Calculated properties

gas-phase reaction ZrCp2(NEtMe)2 → ZrCp2(NEtMe) + NEtMe
functional: a collision-limit estimate on r²SCAN-D4//PBE0-D3(BJ)
remark: not checked against measurements
log10 of an upper bound on the high-pressure rate constant in s⁻¹ at 200 °C: -8.1
log10 of an upper bound on the high-pressure rate constant in s⁻¹ at 300 °C: -3.0
log10 of an upper bound on the high-pressure rate constant in s⁻¹ at 400 °C: 0.6

CH4/Ir(211)
functional: rev-vdW-DF2
remark: this method missed its lab check on binding energies
harmonic-oscillator adsorption free energy at 10 Pa, 200 °C: 0.68 eV
harmonic-oscillator adsorption free energy at 10 Pa, 300 °C: 0.86 eV
harmonic-oscillator adsorption free energy at 10 Pa, 400 °C: 1.04 eV

substitution step from [Ge(HO2)(OH)3(H2O)] + H2O2 to [Ge(HO2)2(OH)2(H2O)] + H2O in water, ligand, in any protonation state: peroxide
functional: ωB97M-V/SMD//B3LYP-D4 with 12 explicit outer waters
remark: not checked against measurements, and ωB97M-V/SMD's mean absolute error on binding constants is 1.8 log units
log K at 25 °C: -2.6
ΔG°_rxn(25 °C): 15.1 kJ mol⁻¹

hafnium-alloyed rutile TiO2 containing 3 Hf in place of Ti per 8 formula units, a single stress-free quasirandom cell of Imm2 symmetry, ideal rutile axes ordered so that a ≤ b
functional: PBEsol
remark: not checked against measurements; undoped rutile TiO2 comes out much too soft; includes local shifts around the defects
polar displacement parallel to a averaged over titanium sites: 0.098 Å
mean Ti polar displacement along the b axis: 0.098 Å
average c-axis polar displacement of titanium atoms: 0.000 Å

clean (110) surface of GaSb, reaction Si (adatom) + Ga (top layer) → Si (top layer) + Ga (adatom) (an adatom's exchange into the top layer), surface cell area 1.58 nm²
functional: transition-state theory on rev-vdW-DF2//r²SCAN+rVV10
remark: not checked against measurements
log₁₀ of the first-order rate constant for crossing the barrier from an intermediate, in s⁻¹, at 400 °C: 7.7
log₁₀ of the first-order rate constant for crossing the barrier from an intermediate, in s⁻¹, at 550 °C: 8.6
log₁₀ of the first-order rate constant for crossing the barrier from an intermediate, in s⁻¹, at 700 °C: 9.2

Ge, F in an interstitial position paired with H in an interstitial position, at the measured lattice, charge 0, C3v symmetry, local vibrational mode: the highest of 3, mainly a stretch of Ge-H
functional: RPBE
remark: the structure may be metastable in r2SCAN; rough, as the stretch pulls hard on its neighbours
harmonic mode frequency ω (64-site supercell, Brillouin zone sampled at one point): 2027 1/cm

gaseous cyclohexene, C atom (bonded to 2 H and 2 C; C-C 1.50 to 1.53 Å; one of 2 alike), molecule in vacuo
functional: r²SCAN ΔSCF on r²SCAN+rVV10 geometries
vacuum-referenced C 1s core-level binding energy calibrated against one experimental peak: 290.50 eV
C 1s XPS peak shift in binding energy, referenced to C with 4 bonded H neighbours in CH4 vapour: -0.34 eV
C 1s CLS in the initial-state approximation, relative to C bonded to 4 H in an isolated CH4 molecule: 0.49 eV
screening term in ΔEB(C 1s) relative to C bound to 4 H in CH4(g): -0.83 eV

antiparallel bilayer of GaSe-type AlTe on InSe in AbbA BaaB stacking, stacking notation starts at the bottom, capitals mark anions, common in-plane lattice imposed on the layers
functional: rev-vdW-DF2
remark: not checked against measurements
electrostatic potential step Δφ across the slab (vacuum above minus below): 163.3 mV
interlayer C-mode frequency (rigid-layer approximation): 12.2 1/cm
interlayer breathing mode of rigid layers: 24.6 1/cm

reaction Ru(cymene)(tmm)* → Ru(cyclo[C(C(CH3)2)CHCHC(CH3)CHCH])(tmm)* + H* on Ru(0001) precovered with 5.0 H per nm², 1.59 nm² cell, cymene: p-cymene, tmm: trimethylenemethane
functional: RPBE//rev-vdW-DF2
remark: the search may have missed a lower arrangement of the layer; the reactant is unbound in this method, so this means little
activation energy from the adsorbed reactant: 0.35 eV

4H-SiC (P63mc), interstitial N, 4H polytype, charge 0, spin 1/2, about Cs symmetry
functional: HSE06
total spin population on the C atoms: 0.81 electrons
total spin population on the N atoms: 0.07 electrons
total spin population on the Si atoms: 0.11 electrons

α-cristobalite SiO2(101) with 4.9 single silanols per nm², N atom (in C8H22HfN3; bonded to 2 C and Hf; one of 2 alike) of the adsorbed product of the step O-Hf(NEt2)3* + NH3 → O-Hf(NH2)(NEt2)2* + HNEt2 (earlier: Hf(NEt2)4 binds at O-H and loses NEt2 as HNEt2), coverage 0.61 per nm²
functional: r²SCAN ΔSCF on r²SCAN+rVV10 geometries
remark: its lab check passed, but had no case like this; the product may have lower forms
N 1s core-electron binding energy (CEBE) from the adsorbate-free substrate's vacuum level on a scale anchored to one measured line: 402.69 eV

dipolar dissociation (DD) channel e⁻ + TeO(OH)2 → O⁻ + [Te(OH)2]⁺ + e⁻ (gas phase)
functional: B2GP-PLYP-D3(BJ)//ωB97X-D3(BJ)
remark: not checked against measurements
0 K thermochemical limit for the reaction: 11.05 eV

amorphous InGaZnO4 of low density (5.53 g/cm³), O atom (bonded to 2 Ga and 1 Zn; 3.45 Å from the defect) at an O vacancy (charge +2; the missing O was bonded to 2 In and 1 Ga; nearest metals In at 2.4 Å, In at 2.5 Å, Ga at 2.9 Å, Ga at 3.0 Å and Zn at 3.1 Å)
functional: HSE06 on r²SCAN geometries
remark: such values missed their lab check; a learned potential made the glass
¹⁷O NMR quadrupolar coupling parameter C_Q: -5.35 MHz

amorphous mixed oxide of indium, gallium and zinc in the atomic proportions 5:1:6, O atom (neighbours Ga at 1.84 Å (which has 4 O), Zn at 1.95 Å (3 O), In at 2.10 Å (5 O); 2.49 Å from the defect) at an O vacancy holding two H (charge +1; as two H on metals; the missing O was bonded to 4 Zn; nearest metals Zn at 1.8 Å, Zn at 1.9 Å, Zn at 1.9 Å, Zn at 2.1 Å and Ga at 3.5 Å)
functional: LAK on r²SCAN geometries
remark: a learned potential made the glass; the structure isn't a minimum in HSE06; this form is never the stable one in HSE06
integrated s spin density within the atom's PAW sphere: 0.002 electrons
spin-up minus spin-down p occupancy of the atom's PAW sphere: 0.030 electrons

am-Ga2O3, O atom (bonded to 3 Ga at 1.86 to 2.16 Å), melt-quench model no. 4, without defects
functional: HSE06 on r²SCAN geometries
remark: such values missed their lab check; a learned potential made the glass
¹⁷O NMR quadrupolar coupling parameter C_Q: 3.54 MHz

CH2NH2/C54-TiSi2(111) (Si-terminated)
functional: RPBE//rev-vdW-DF2
remark: the same calculation in rev-vdW-DF2 missed its lab check
reaction energy to form it from the gases CH4, NH3 and H2: 1.39 eV

breakup of a free Al(OAc) molecule into atomic aluminum and OAc⁻ on electron capture
functional: B2GP-PLYP-D3(BJ)//ωB97X-D3(BJ)
remark: not checked against measurements
0 K thermochemical limit for the reaction: 2.15 eV

P-doped 3C-SiC (F-43m, 4.5×10²⁰ cm⁻³, 0.926% of Si sites substituted), neutral dopants on a regular lattice, r2SCAN cell of the dopant-free crystal, SOC off
functional: r2SCAN
remark: the same calculation in HSE06 missed its lab check
optical mass for the same number of electrons added to the frozen bands of the undoped host: 0.327 m_e
unscreened free-carrier plasma energy from rigid filling of the undoped host's conduction bands to the same electron concentration: 1.38 eV

protolysis reaction WCl5(g) + (CH3)2NNH2(g) → W(CH3N(CH3)NH)Cl4(g) + HCl(g)
functional: PW6B95-D3(BJ)//ωB97X-D3(BJ)
remark: the same calculation in ωB97M-V missed its lab check on transition metals' reaction enthalpies; strong spin-orbit coupling is left out
ΔH_rxn at 298 K: -57.9 kJ mol⁻¹

gaseous TiMe, name: methyltitanium
functional: binary-encounter-Bethe (BEB) theory on Hartree-Fock orbitals with an ωB97M-V threshold
remark: not checked against measurements; Hartree-Fock's electronic state may differ from DFT's
total electron ionization cross section at 50 eV: 8.03 Å²
total electron ionization cross section at 70 eV: 8.03 Å²
total electron ionization cross section at 100 eV: 7.55 Å²
total electron ionization cross section at 200 eV: 5.81 Å²
total electron ionization cross section at 500 eV: 3.38 Å²
total electron ionization cross section at 1000 eV: 2.05 Å²

gas-phase dissociative electron attachment e⁻ + W(NtBu) → W⁻ + NtBu
functional: B2GP-PLYP-D3(BJ)//ωB97X-D3(BJ)
remark: not checked against measurements; spin-contaminated
0 K thermochemical limit for the reaction: 4.81 eV

clean p(2×2)-reconstructed Si(100) surface with asymmetric dimers compared with amorphous Al2O3 bearing 7.2 OH groups per nm², initial uptake of BCl3 with no inhibitor, precursor pressure at the surface 10 Pa
functional: transition-state theory on rev-vdW-DF2//r²SCAN+rVV10 (no better than guessing on published processes)
remark: this method missed its lab check on sticking probabilities; first steps on ideal surfaces, not a film's selectivity; one patch of a glass that a learned potential made; the limits are for a further step that takes 1 s or no time; the slab has a lower form; this approach missed its lab check on selectivity; uptake on bare Si may be too high
lower-limit uptake-rate ratio of bare silicon to Al2O3 at 500 °C (log10 scale): -2.7
lower-limit uptake-rate ratio of bare silicon to Al2O3 at 600 °C (log10 scale): -4.1
upper bound of log₁₀ of the uptake rate on bare silicon relative to Al2O3 at 500 °C: 0.0
upper bound of log₁₀ of the uptake rate on bare silicon relative to Al2O3 at 600 °C: 0.1

monoclinic Al7BN8 (Cm, No. 8), substitutional Be on the B site, alloy with ordered site occupancies
functional: r2SCAN
nearest-neighbour distance dNN of Be (neighbour: N), charge 0: 1.69 Å
Be off-site displacement, q = 0: 0.44 Å

fcc-Cu(111)/Si/fcc-Cu(111) with an interfacial Si areal density of 3 nm⁻², stack order from bottom to top, close-packed directions parallel, twin-related electrodes
functional: r2SCAN
remark: this method missed its lab check; an idealized interface
work of separation W_sep at the weakest plane: 2.90 J/m²